Calculated properties

Cl-covered Ge(111), reaction GeCl2(g) + Cl* → GeCl3* (insertion in a surface bond) at a surface Ge atom, 1.25 nm² cell
functional: rev-vdW-DF2//r²SCAN+rVV10
remark: not checked against measurements
adsorption energy before reaction (negative if bound): -0.27 eV
reaction energy (from the separated reactants to the product): 0.02 eV

hydroxylated (001) surface of anatase TiO<sub>2</sub>, bearing 4.7 terminal OH groups per square nanometre, reaction O-TiF3* + H2O → O-TiF2(OH)* + HF (co-reactant's ligand exchange; following O-H* + TiF4 → O-TiF3* + HF; the grafted Ti is bonded to one O and one OH of the surface), 1.28 nm² surface cell
functional: HSE06-D3(BJ)//r²SCAN+rVV10
remark: not checked against measurements
adsorption energy before reaction (negative if bound): -0.62 eV
reaction energy (from the separated reactants to the separated products): 0.43 eV
reaction energy (from the separated reactants to the separated products, at the best site found): 0.16 eV
reaction energy (from the separated reactants to the adsorbed products, before desorption): 0.05 eV
desorption energy of the gaseous product: 0.37 eV

α-cristobalite SiO<sub>2</sub>(101) with a single-silanol density of 4.9 nm⁻², reaction Si-O-H* + ZrCl4 → Si-O-ZrCl3* + HCl (next cycle's ligand exchange; following O-H* + SiCl4 → O-SiCl3* + HCl and then O-SiCl3* + H2O → O-SiCl2(OH)* + HCl and then O-SiCl2(OH)* + H2O → O-SiCl(OH)2* + HCl and then O-SiCl(OH)2* + H2O → O-Si(OH)3* + HCl; the grafted Si is bonded to one O of the surface), 1.63 nm² supercell
functional: rev-vdW-DF2//r²SCAN+rVV10
remark: not checked against measurements
adsorption energy before reaction (negative if bound): -1.22 eV
reaction energy (from the separated reactants to the separated products): -0.47 eV
reaction energy (from the separated reactants to the adsorbed products, before desorption): -0.76 eV
desorption energy of the gaseous product: 0.28 eV

ScF<sub>3</sub>(100) surface at a six-coordinate site, ligand transfer F* + AlCl(CH3)2 → Cl* + AlF(CH3)2, which hands Cl to a top Sc atom (originally bonded to 6 F), 1.62 nm² surface cell
functional: RPBE//r²SCAN+rVV10
remark: not checked against measurements
adsorption energy before reaction (negative if bound): -0.89 eV
reaction energy (from the separated reactants to the separated products): 0.11 eV
reaction energy (from the separated reactants to the adsorbed products, before desorption): -1.25 eV
desorption energy of the gaseous product: 1.37 eV

hydrogen-passivated silicon (110) surface outside the reaction site, reaction SiH3CH3(g) → SiH3* + CH3* (dissociative adsorption) at two top atoms that face each other across a trough (bare Si and bare Si), 1.25 nm² surface cell
functional: rev-vdW-DF2//r²SCAN+rVV10
remark: not checked against measurements
adsorption energy before reaction (negative if bound): -0.25 eV
reaction energy (from the separated reactants to the product): -2.21 eV

β-Si3N4(0001) with 6.0 NH2 and 6.0 NH per nm², reaction Ga-N-H* + BCl3 → Ga-N-BCl2* + HCl (next cycle's ligand exchange; following N-H* + GaMe3 → N-GaMe2* + CH4 and then N-GaMe2* + NH3 → N-GaMe(NH2)* + CH4 and then N-GaMe(NH2)* + NH3 → N-Ga(NH2)2* + CH4; the grafted Ga is bonded to one N and one NH2 of the surface), 1.50 nm² cell
functional: RPBE//r²SCAN+rVV10
remark: not checked against measurements
adsorption energy before reaction (negative if bound): -1.27 eV
reaction energy (from the separated reactants to the separated products): -0.46 eV
reaction energy (from the separated reactants to the separated products, at the best site found): -0.65 eV
reaction energy (from the separated reactants to the adsorbed products, before desorption): -0.42 eV
desorption energy of the gaseous product: -0.04 eV

otherwise adsorbate-free InN(10-10) surface, reaction NH3(g) + CH3* → NH2* + CH4(g) (exchange with a surface group; the molecule's H atom bonds to the surface group's C atom, and the rest of the molecule stays on the surface) at a surface In atom, H* on an N next to the site, 1.61 nm² cell
functional: RPBE//r²SCAN+rVV10
remark: not checked against measurements
adsorption energy before reaction (negative if bound): -0.89 eV
reaction energy (from the separated reactants to the separated products): -0.57 eV
reaction energy (from the separated reactants to the adsorbed products, before desorption): -0.16 eV

clean MgO(100), ligand transfer O* + Htfac → O-H* + tfac* (tfac = trifluoroacetylacetonate), which hands tfac to a top Mg atom (originally bonded to 5 O), 1.41 nm² surface cell
functional: ωB97M-V//r²SCAN+rVV10
remark: not checked against measurements
adsorption energy before reaction (negative if bound): -0.96 eV
reaction energy (from the separated reactants to the product): -1.81 eV